DFT results

Within LAK on r2SCAN geometries, a Zn atom (bonded to 4 O at 1.93 to 2.10 Å) in amorphous In-Zn-O with In:Zn = 1:3 (undefected host, quenched structure no. 6) (remark: such values missed their lab check; a learned potential made the glass) is found to have a ⁶⁷Zn quadrupolar coupling constant C_Q of 22.6 MHz.
F trapped at a vacancy of Si in IrSi in Pnma (F next to 4 Ir) was studied in r2SCAN, where its F LVM energy (lowest of 3 modes, fixed host) equals 15 meV, its intermediate ħω of the three localized F modes in a rigid host lattice equals 22 meV and its vibrational quantum hν of F in a rigid host (stiffest of three modes) equals 39 meV.